DFT results

Compound & Symmetry & Theory & Atomic volume [A^3/atom] \\
\hline
Ni5Ga2Sb & I4/mmm, No. 139 & DFT (r2SCAN) & 12 \\